ZnN4H8Cl2 (space group C2/m), S substituting for Cl, 1 in 6; RS-DDH (remark: doubtful); calculated largest eigenvalue gap in the neighborhood of the Fermi level: 3.454 eV
CaCoF₄ (space group I4₁/a, tetragonal); GGA-PBEsol (remark: doubtful: the cell is unstable against strain in DFT); C11: 118.6 GPa; C12: 58.89 GPa; C13: 35.11 GPa; C33: 105.5 GPa; C44: 15.12 GPa
Rb3O4F (space group I4/mmm), (100) surface, 8.1 Å film; r²SCAN; average nearest-neighbor distance: 2.008 angstrom; z_max − z_min of the slab's atomic positions: 6.281 angstrom; shortest nearest-neighbor distance: 1.307 angstrom
Ba2SrPd (space group Immm); GGA-PBEsol (remark: doubtful); avg. Fermi velocity v_F: 2.771 10⁵ m/s
Cr₃Pd₇ (space group C2/m, monoclinic); GGA-PBEsol (remark: not the ground state); longitudinal wave speed c_L in a polycrystal: 5.184 km/s; transverse acoustic velocity v_T in polycrystalline form: 2.729 km/s; θ_D from elastic constants: 376.0 K
titanite-type CaGe2O5 (space group C2/c), Re substituting for Ca, 25% Re; DD-RSH-CAM; calculated largest eigenvalue gap in the neighborhood of the Fermi level: 2.252 eV; calculated energy separation between the highest filled and lowest empty states: 1.748 eV; total spin magnetic moment of the cell: 3 Bohr magnetons
Zr2Ge (space group P4/nmm); r²SCAN+rVV10 (remark: doubtful: it includes the strain energy of another functional's geometry); enthalpy of formation: -0.75 eV/atom
GdBiO₄ (space group P2₁/c, monoclinic); GGA-PBEsol (remark: doubtful); hole effective mass (harmonic mean over directions): 3.211 m0
Sr3CaS4 (space group P4/mmm); MACE-MPA-0 (machine-learned potential); enthalpy of formation: -2.14 eV/atom
Ag₂MnGeS₄ (space group I4̄, tetragonal), P-on-S substitution (PS), site fraction 1/16; PBEsol+DMFT; highest long-lived on-site d-electron moment in the paramagnetic (PM) phase: 4.748 Bohr magnetons; highest instantaneous on-site magnetic moment of the d electrons: 4.775 Bohr magnetons
CsCdZn₃As₃ (space group Pmm2, orthorhombic), neutral Zn interstitial (Znᵢ), periodic cell with 32 atoms; r²SCAN+rVV10 (remark: doubtful); total spin magnetic moment of the cell: 0.294 Bohr magnetons; largest single-site spin moment (m_max): 0.070 Bohr magnetons
Y4Zn3Sn (space group R-3m); PET-OMAD-S (machine-learned potential); volume: 22.8 A^3/atom
Zr₈C₅N₃ (space group R3̄m, rhombohedral), B-on-C substitution (BC) (site 2 of 3), site fraction 1/10; LDA (remark: doubtful: it includes the strain energy of another functional's geometry); substitution energy: 0.88 eV
Sr₂RhAgN (space group P4/mmm, tetragonal); MACE-MPA-0 (machine-learned potential); C44: 19.99 GPa; Voigt-Reuss-Hill Poisson ratio ν_VRH: 0.277; longitudinal wave speed c_L in a polycrystal: 3.801 km/s; transverse acoustic velocity v_T in polycrystalline form: 2.112 km/s; θ_D from elastic constants: 246.0 K
manganese aluminum boride MAB phase; r²SCAN; net magnetic moment μ: 0.19 Bohr magnetons per atom
Ag₅F₆ (space group C2/m, monoclinic), neutral Ag monovacancy (VAg) (site 2 of 3), Ag-rich case, periodic cell with 33 atoms; LDA (remark: doubtful: it includes the strain energy of another functional's geometry); formation energy E_f: 0.43 eV
ilmenite-type nickel titanate, Ir-on-Ti substitution (IrTi), site fraction 1/8; DD-r²SCANH (remark: not the ground state; doubtful); calculated largest eigenvalue gap in the neighborhood of the Fermi level: 1.861 eV; calculated energy separation between the highest filled and lowest empty states: 0.000 eV
Ti₄VPd₃ (space group P4/mmm, tetragonal); GAM (remark: doubtful: it includes the strain energy of another functional's geometry); enthalpy of formation: -0.26 eV/atom
KAg₃ZrSe₄ (space group P4̄3m, cubic); B3LYP; calculated energy gap: 2.34 eV
Na₄CuAgCl₆ (space group Cmmm, orthorhombic); HSE; calculated energy gap: 2.92 eV
Ga₃Al₂P₄Sb(010) surface (space group Imm2, orthorhombic), t_film = 5.9 Å; HISS; calculated energy gap: 0.00 eV
BaSr₂CrF₈ (space group P1̄, triclinic), neutral Ba on the Sr site (BaSr), periodic cell with 36 atoms; LDA+U; total spin magnetic moment of the cell: 12 Bohr magnetons; largest single-site spin moment (m_max): 3.779 Bohr magnetons
Ag3Cu2Al3 (space group R3m), Zn substituting for Al (next to 9 Al and 3 Cu), 1 in 12; SevenNet-0 (machine-learned potential); substitution energy: 0.13 eV
ullmannite-type IrSbSe; HSE; photon energy at which the absorption coefficient reaches 10 μm⁻¹: 2.527 eV; 589 nm reflectivity: 38.70 %; refractive index n (λ = 589 nm): 4.291; refractive index n (λ = 193 nm): 2.031; k (193 nm): 2.530